Relaxed structures from a DFT study of Si on Ga's site at the P core of the 90° Shockley partial in GaP (F-43m)

They can include metastable forms and reference structures, such as a clean host or a free molecule. Learned potentials proposed many of the starting structures, and made any amorphous part.

The defect in the dipole's cell (Ga287P288Si, net moment 1 μB), relaxed in r2SCAN:
576
Lattice="18.8726 -18.9398 0.0166 21.1277 18.9398 -0.0294 0 0 15.4207" pbc="T T T"
P 19.643 -16.177 0.02
Ga 21.849 -15.38 0.018
P 15.068 -13.024 0.021
P 21.749 -13.018 0.011
Ga 17.302 -12.227 0.018
P 10.56 -9.864 0.027
P 17.275 -9.86 0.012
Ga 12.803 -9.052 0.005
Ga 19.506 -9.073 0.007
P 19.544 -6.708 0.004
Ga 28.355 -5.989 0.008
Ga 8.266 -5.877 0.02
Ga 15.101 -5.901 0.002
P 28.406 -3.639 0.003
P 8.176 -3.517 0.017
Ga 3.656 -2.753 0.019
Ga 17.498 -2.755 -0.003
P 17.835 -0.405 -0.004
Ga 1.06 0.4 0.025
P 34.069 2.686 0.03
P 20.337 2.763 -0.009
Ga 36.295 3.549 0.006
Ga 16.006 3.608 -0.004
P 22.684 5.924 -0.006
P 29.432 5.863 0.031
P 16.075 5.951 0.001
Ga 18.278 6.724 -0.006
Ga 24.925 6.704 -0.001
Ga 31.681 6.68 0.01
P 18.295 9.08 -0.001
P 24.957 9.071 -0.001
Ga 13.874 9.806 0.018
Ga 20.506 9.868 -0.006
Ga 27.193 9.865 0.012
P 20.464 12.23 -0.006
P 27.165 12.234 -0.002
Ga 16.026 12.956 0.02
Ga 22.681 13.022 -0.008
P 22.565 15.381 -0.014
Ga 18.11 16.178 0.015
P 34.773 -3.601 0.075
P 3.304 -0.4 0.075
Ga 7.596 0.39 0.052
Ga 29.418 3.472 0.075
P 13.842 12.157 0.051
Ga 30.599 -2.878 0.15
Ga 13.39 0.587 0.231
P 31.059 -0.634 0.56
Ga 11.166 0.583 1.294
P 11.773 -3.429 1.79
P 33.386 -0.603 1.846
Ga 23.41 0.405 1.848
P 10.556 2.829 1.825
Ga 18.545 -15.37 1.95
P 18.43 -13.013 1.943
P 25.046 -12.98 1.914
Ga 20.648 -12.225 1.938
P 13.91 -9.871 1.939
P 20.613 -9.865 1.933
P 27.226 -9.855 1.911
Ga 16.155 -9.071 1.941
Ga 22.826 -9.072 1.929
Ga 29.448 -9.131 1.923
P 29.444 -6.789 1.924
P 16.196 -6.697 1.942
P 22.854 -6.713 1.926
P 9.451 -6.632 1.943
Ga 18.443 -5.914 1.933
Ga 25.069 -5.941 1.92
Ga 11.711 -5.815 1.877
P 25.161 -3.579 1.914
P 18.572 -3.548 1.935
Ga 27.37 -2.82 1.917
Ga 14.125 -2.698 1.903
Ga 20.82 -2.747 1.919
P 27.662 -0.461 1.861
P 21.145 -0.393 1.9
Ga 16.835 0.396 1.947
Ga 37.774 0.415 1.915
P 4.076 2.764 1.928
P 17.044 2.761 1.923
P 23.699 2.759 1.903
Ga 25.979 3.52 1.909
Ga 6.246 3.611 1.892
Ga 19.256 3.559 1.922
Ga 12.718 3.668 1.896
P 32.795 5.824 1.932
P 19.36 5.922 1.923
P 26.056 5.895 1.92
P 12.765 5.997 1.921
Ga 8.374 6.743 1.872
Ga 14.979 6.715 1.929
Ga 21.581 6.717 1.922
P 14.984 9.06 1.943
P 21.614 9.081 1.924
P 28.336 9.065 1.939
Ga 17.187 9.841 1.929
Ga 23.841 9.874 1.925
P 17.152 12.199 1.931
P 23.811 12.24 1.923
Ga 19.352 13.002 1.923
Ga 26.042 13.046 1.928
P 19.236 15.361 1.915
Ga 21.433 16.173 1.912
P 21.122 18.533 1.916
P 16.327 -16.17 1.95
Ga 13.913 -12.259 1.95
Ga 9.442 -9.029 1.956
Ga 31.644 -6.038 2.019
P 4.823 -3.529 1.955
Si 33.736 -2.833 1.955
Ga 7.059 -2.684 1.984
P 14.639 -0.383 1.975
Ga 4.455 0.408 1.986
P 30.491 2.637 2.047
Ga 32.843 3.413 1.954
Ga 28.313 6.673 1.963
P 31.642 -3.669 2.115
P 6.739 -0.329 2.103
Ga 29.838 0.343 2.286
P 11.318 -0.35 3.521
Ga 26.584 0.385 3.744
Ga 26.121 -9.111 3.842
P 26.123 -6.769 3.845
P 12.814 -6.634 3.837
P 28.362 -3.763 3.815
P 21.892 -3.555 3.846
P 34.807 -3.586 3.817
Ga 24.116 -2.767 3.838
Ga 10.758 -2.643 3.77
P 24.381 -0.409 3.818
P 36.717 -0.401 3.84
Ga 34.454 0.353 3.764
P 13.745 2.764 3.811
P 20.349 2.764 3.845
P 7.285 2.887 3.841
Ga 15.952 3.544 3.845
Ga 22.59 3.559 3.835
Ga 36.304 3.55 3.843
Ga 9.482 3.655 3.769
P 22.696 5.926 3.844
P 9.469 5.995 3.793
Ga 11.673 6.743 3.845
Ga 24.937 6.715 3.845
P 24.976 9.09 3.849
Ga 16.037 12.963 3.845
Ga 22.672 13.013 3.848
P 22.551 15.372 3.843
Ga 18.136 16.189 3.824
P 19.653 -16.174 3.877
Ga 21.859 -15.377 3.875
P 15.074 -13.025 3.873
P 21.749 -13.02 3.865
Ga 17.307 -12.229 3.869
Ga 23.953 -12.229 3.855
P 10.56 -9.87 3.878
P 17.28 -9.864 3.864
P 23.912 -9.875 3.853
Ga 19.509 -9.076 3.86
Ga 12.794 -9.027 3.858
P 19.548 -6.713 3.856
Ga 28.342 -6.084 3.85
Ga 15.081 -5.873 3.867
Ga 21.771 -5.916 3.851
Ga 8.339 -5.771 3.876
P 15.18 -3.503 3.873
P 8.358 -3.359 3.879
Ga 3.635 -2.763 3.873
Ga 17.471 -2.738 3.86
P 3.307 -0.404 3.871
P 17.828 -0.39 3.909
Ga 1.083 0.406 3.856
Ga 13.529 0.385 3.885
Ga 20.081 0.406 3.857
P 27.073 2.713 3.863
P 34.074 2.705 3.852
P 29.429 5.849 3.914
P 16.046 5.907 3.854
Ga 18.257 6.696 3.851
Ga 31.681 6.672 3.861
P 11.666 9.08 3.851
P 18.284 9.057 3.854
Ga 13.883 9.804 3.876
Ga 20.496 9.856 3.852
Ga 27.219 9.902 3.859
P 13.862 12.147 3.912
P 20.457 12.218 3.851
P 27.219 12.291 3.85
Ga 29.406 3.455 3.967
Ga 30.471 -2.889 4.074
Ga 7.731 0.58 4.102
P 29.895 -0.594 4.595
Ga 9.951 0.575 5.165
P 27.822 -0.602 5.488
Ga 27.367 -2.91 5.732
P 33.464 -0.443 5.714
P 10.524 2.822 5.68
Ga 12.726 3.575 5.746
Ga 8.374 6.731 5.736
P 16.315 -16.172 5.808
Ga 18.538 -15.375 5.805
P 18.427 -13.015 5.8
P 25.042 -12.981 5.796
Ga 13.95 -12.215 5.797
Ga 20.646 -12.229 5.794
P 20.61 -9.867 5.789
P 27.222 -9.862 5.771
P 13.927 -9.842 5.783
Ga 16.169 -9.06 5.789
Ga 22.824 -9.076 5.779
Ga 29.435 -9.12 5.796
Ga 9.441 -9.031 5.804
P 29.431 -6.78 5.8
P 16.208 -6.695 5.782
P 22.85 -6.719 5.779
P 9.45 -6.636 5.802
Ga 25.067 -5.96 5.774
Ga 18.451 -5.913 5.783
Ga 11.707 -5.818 5.783
P 4.799 -3.555 5.793
P 18.58 -3.553 5.777
P 25.153 -3.606 5.765
P 11.76 -3.427 5.78
Ga 20.824 -2.751 5.774
Ga 33.721 -2.798 5.79
Ga 7.02 -2.699 5.789
Ga 14.083 -2.677 5.822
P 21.146 -0.398 5.781
Ga 4.298 0.398 5.831
Ga 16.682 0.404 5.829
Ga 23.371 0.42 5.758
Ga 37.801 0.415 5.764
P 4.068 2.767 5.791
P 17.024 2.758 5.778
P 23.679 2.771 5.772
Ga 19.25 3.549 5.77
Ga 32.938 3.532 5.804
Ga 6.248 3.61 5.79
Ga 25.945 3.554 5.764
P 12.754 5.932 5.758
P 19.356 5.916 5.777
P 26.044 5.919 5.78
P 32.848 5.902 5.786
Ga 14.963 6.695 5.782
Ga 21.579 6.708 5.772
Ga 28.299 6.697 5.813
P 14.978 9.047 5.8
P 21.61 9.073 5.778
P 28.33 9.08 5.793
Ga 17.179 9.842 5.775
Ga 23.837 9.862 5.777
P 17.146 12.204 5.773
P 23.802 12.226 5.775
Ga 19.347 13.008 5.776
Ga 26.03 13.027 5.773
P 19.218 15.369 5.763
Ga 21.424 16.178 5.768
P 21.165 18.543 5.771
Ga 31.633 -6.039 5.855
P 31.607 -3.697 5.925
P 6.485 -0.384 5.861
P 14.388 -0.325 5.941
P 30.694 2.703 5.913
Ga 31.306 0.41 6.193
P 9.797 -0.375 7.373
Ga 10.402 -2.668 7.619
P 24.539 -0.405 7.615
Ga 26.842 0.391 7.553
Ga 34.545 0.374 7.612
Ga 9.496 3.624 7.624
P 19.648 -16.175 7.736
Ga 21.852 -15.376 7.732
P 15.075 -13.01 7.73
P 21.753 -13.013 7.723
Ga 17.309 -12.219 7.728
Ga 23.949 -12.19 7.712
P 10.56 -9.86 7.734
P 17.279 -9.854 7.721
P 23.923 -9.839 7.709
Ga 19.51 -9.069 7.717
Ga 26.139 -9.074 7.698
Ga 12.803 -9.05 7.714
P 12.842 -6.672 7.691
P 19.547 -6.705 7.714
P 26.16 -6.718 7.704
Ga 28.375 -5.963 7.721
Ga 8.265 -5.877 7.731
Ga 15.101 -5.9 7.712
Ga 21.775 -5.913 7.707
P 28.443 -3.595 7.707
P 34.832 -3.637 7.696
P 8.175 -3.517 7.729
P 15.228 -3.539 7.706
P 21.902 -3.548 7.7
Ga 3.653 -2.755 7.733
Ga 17.497 -2.754 7.708
Ga 24.134 -2.754 7.685
P 17.832 -0.404 7.708
P 36.753 -0.416 7.69
Ga 20.06 0.408 7.691
P 27.112 2.736 7.662
P 34.086 2.715 7.729
P 7.336 2.774 7.697
P 20.335 2.765 7.703
P 13.815 2.887 7.699
Ga 16.006 3.609 7.706
Ga 22.575 3.565 7.697
Ga 36.313 3.568 7.715
P 22.682 5.926 7.706
P 29.433 5.866 7.738
P 9.464 5.967 7.658
P 16.074 5.953 7.71
Ga 11.674 6.708 7.684
Ga 18.276 6.731 7.704
Ga 24.923 6.706 7.71
Ga 31.681 6.685 7.713
P 11.668 9.048 7.693
P 18.29 9.088 7.709
P 24.955 9.073 7.71
Ga 13.875 9.812 7.729
Ga 20.503 9.871 7.705
Ga 27.192 9.866 7.72
P 20.46 12.232 7.707
P 27.164 12.235 7.708
Ga 16.043 12.954 7.704
Ga 22.678 13.021 7.704
P 22.559 15.38 7.699
Ga 18.125 16.159 7.702
P 3.317 -0.4 7.796
Ga 1.081 0.403 7.758
Ga 7.595 0.39 7.764
Ga 29.42 3.477 7.783
P 13.85 12.16 7.766
Ga 30.66 -2.886 7.913
Ga 13.39 0.587 7.941
P 31.267 -0.597 8.432
Ga 11.166 0.583 9.004
P 33.316 -0.592 9.38
P 11.773 -3.429 9.501
P 27.688 -0.46 9.542
P 10.556 2.828 9.535
P 25.043 -12.983 9.625
Ga 20.649 -12.224 9.648
P 13.91 -9.865 9.649
P 20.614 -9.863 9.642
P 27.218 -9.864 9.621
Ga 22.828 -9.07 9.639
Ga 29.437 -9.146 9.632
P 29.429 -6.811 9.635
P 22.856 -6.712 9.634
Ga 18.444 -5.913 9.643
Ga 25.072 -5.938 9.628
Ga 11.712 -5.815 9.587
P 25.165 -3.576 9.618
P 18.574 -3.547 9.644
Ga 33.745 -2.911 9.649
Ga 27.376 -2.821 9.625
Ga 14.125 -2.697 9.614
Ga 20.822 -2.747 9.626
P 21.144 -0.393 9.609
Ga 23.407 0.407 9.555
Ga 37.759 0.414 9.633
P 4.075 2.762 9.641
P 17.043 2.763 9.633
P 23.698 2.76 9.612
Ga 32.838 3.433 9.65
Ga 25.978 3.522 9.618
Ga 6.245 3.609 9.604
Ga 19.255 3.564 9.633
Ga 12.718 3.668 9.606
P 32.794 5.837 9.636
P 19.357 5.928 9.634
P 26.056 5.897 9.63
P 12.765 5.996 9.63
Ga 8.37 6.736 9.582
Ga 14.979 6.716 9.638
Ga 21.579 6.72 9.634
P 21.61 9.085 9.637
P 28.335 9.068 9.648
Ga 17.183 9.853 9.641
Ga 23.838 9.875 9.637
P 17.141 12.21 9.646
P 23.807 12.241 9.636
Ga 19.341 13.007 9.637
Ga 26.039 13.045 9.64
P 19.225 15.365 9.632
Ga 21.421 16.171 9.628
P 21.111 18.532 9.634
P 16.326 -16.168 9.663
Ga 18.545 -15.369 9.662
P 18.43 -13.011 9.654
Ga 13.915 -12.252 9.658
Ga 16.156 -9.068 9.651
Ga 9.442 -9.029 9.666
P 16.197 -6.695 9.652
P 9.451 -6.632 9.653
Ga 31.623 -6.061 9.736
P 4.818 -3.53 9.668
Ga 7.056 -2.686 9.696
P 14.638 -0.382 9.686
Ga 4.46 0.406 9.705
Ga 16.834 0.398 9.659
Ga 28.311 6.678 9.67
P 14.984 9.06 9.652
P 6.742 -0.33 9.817
P 30.486 2.656 9.761
P 31.587 -3.725 9.855
Ga 29.841 0.366 10.033
P 11.319 -0.35 11.232
Ga 26.597 0.379 11.437
P 12.815 -6.633 11.547
P 28.324 -3.775 11.538
Ga 24.117 -2.767 11.544
Ga 10.758 -2.643 11.481
P 24.389 -0.409 11.518
P 36.595 -0.411 11.496
Ga 34.299 0.384 11.475
P 13.746 2.765 11.522
Ga 22.591 3.559 11.546
Ga 9.482 3.653 11.48
P 9.468 5.992 11.503
P 19.65 -16.176 11.589
Ga 21.857 -15.379 11.586
P 15.068 -13.024 11.582
P 21.746 -13.022 11.576
Ga 17.303 -12.23 11.579
Ga 23.95 -12.232 11.566
P 10.561 -9.869 11.589
P 17.278 -9.865 11.574
P 23.907 -9.879 11.564
Ga 19.508 -9.077 11.57
Ga 26.114 -9.117 11.553
Ga 12.794 -9.026 11.57
P 26.113 -6.777 11.556
P 19.547 -6.713 11.566
Ga 28.331 -6.095 11.559
Ga 15.082 -5.873 11.577
Ga 21.771 -5.917 11.56
Ga 8.339 -5.773 11.587
P 21.893 -3.556 11.553
P 34.823 -3.607 11.616
P 15.181 -3.503 11.583
P 8.358 -3.36 11.59
Ga 3.627 -2.764 11.587
Ga 17.473 -2.738 11.57
P 3.3 -0.405 11.584
P 17.83 -0.389 11.619
Ga 1.073 0.403 11.569
Ga 13.529 0.386 11.596
Ga 20.083 0.406 11.568
P 27.073 2.712 11.57
P 34.049 2.734 11.56
P 20.349 2.765 11.554
P 7.285 2.885 11.551
Ga 15.952 3.545 11.556
Ga 36.298 3.552 11.551
P 16.046 5.908 11.565
P 22.696 5.926 11.554
P 29.425 5.862 11.622
Ga 11.672 6.739 11.555
Ga 18.254 6.704 11.564
Ga 24.938 6.714 11.556
Ga 31.681 6.673 11.574
P 11.664 9.075 11.559
P 18.277 9.068 11.57
P 24.976 9.09 11.559
Ga 13.882 9.799 11.586
Ga 20.491 9.86 11.565
Ga 27.219 9.902 11.569
P 13.864 12.135 11.622
P 20.449 12.222 11.566
P 27.219 12.29 11.561
Ga 16.036 12.974 11.58
Ga 22.665 13.014 11.562
P 22.539 15.373 11.561
Ga 18.112 16.175 11.552
Ga 29.397 3.475 11.678
Ga 30.438 -2.923 11.771
Ga 7.735 0.579 11.815
P 29.863 -0.616 12.266
Ga 9.953 0.575 12.877
P 27.807 -0.615 13.194
P 33.389 -0.441 13.448
Ga 37.723 0.403 13.438
P 10.525 2.822 13.391
Ga 8.372 6.727 13.446
P 16.299 -16.177 13.512
Ga 18.527 -15.381 13.513
P 18.419 -13.021 13.509
P 25.04 -12.984 13.506
Ga 13.946 -12.219 13.51
Ga 20.64 -12.234 13.505
P 20.605 -9.872 13.5
P 27.217 -9.868 13.481
P 13.926 -9.845 13.495
Ga 16.168 -9.062 13.5
Ga 22.818 -9.081 13.49
Ga 29.431 -9.128 13.503
Ga 9.442 -9.033 13.516
P 29.421 -6.792 13.508
P 16.208 -6.696 13.492
P 22.842 -6.724 13.489
P 9.451 -6.637 13.513
Ga 25.058 -5.966 13.484
Ga 18.451 -5.914 13.493
Ga 11.708 -5.818 13.494
P 4.8 -3.556 13.502
P 18.582 -3.553 13.487
P 25.132 -3.612 13.48
P 11.761 -3.427 13.49
Ga 27.343 -2.922 13.453
Ga 20.827 -2.752 13.483
Ga 33.683 -2.792 13.517
Ga 7.02 -2.699 13.498
Ga 14.084 -2.677 13.533
P 21.153 -0.399 13.488
Ga 4.298 0.397 13.539
Ga 16.683 0.404 13.54
Ga 23.382 0.416 13.465
P 4.068 2.765 13.501
P 17.024 2.758 13.488
P 23.681 2.768 13.481
Ga 19.25 3.548 13.48
Ga 25.947 3.549 13.475
Ga 32.916 3.525 13.53
Ga 6.247 3.608 13.5
Ga 12.726 3.575 13.457
P 12.754 5.932 13.47
P 19.356 5.915 13.486
P 26.045 5.916 13.491
P 32.844 5.898 13.502
Ga 14.963 6.693 13.494
Ga 21.58 6.707 13.482
Ga 28.299 6.699 13.528
P 14.977 9.044 13.512
P 21.61 9.072 13.487
P 28.33 9.081 13.504
Ga 17.176 9.847 13.5
Ga 23.838 9.861 13.487
P 17.138 12.211 13.508
P 23.802 12.225 13.484
Ga 19.339 13.014 13.493
Ga 26.03 13.026 13.483
P 19.203 15.376 13.496
Ga 21.41 16.18 13.489
P 21.113 18.543 13.462
Ga 31.623 -6.052 13.553
P 31.58 -3.717 13.626
P 6.485 -0.385 13.571
P 30.671 2.711 13.611
P 14.389 -0.325 13.651
Ga 31.197 0.406 13.884
P 9.798 -0.375 15.084
Ga 10.403 -2.668 15.329
P 24.542 -0.408 15.328
Ga 26.85 0.384 15.272
Ga 9.497 3.625 15.335
Ga 23.945 -12.196 15.422
P 23.916 -9.847 15.42
Ga 26.131 -9.085 15.408
P 12.842 -6.674 15.402
P 26.144 -6.735 15.415
Ga 21.771 -5.916 15.419
P 15.229 -3.54 15.416
P 21.897 -3.55 15.414
Ga 24.127 -2.755 15.403
P 36.726 -0.409 15.4
Ga 34.49 0.327 15.385
Ga 20.065 0.406 15.399
P 27.112 2.731 15.375
P 7.336 2.774 15.407
P 13.816 2.887 15.411
Ga 22.577 3.562 15.407
P 9.464 5.967 15.368
Ga 11.674 6.709 15.395
P 11.667 9.049 15.403
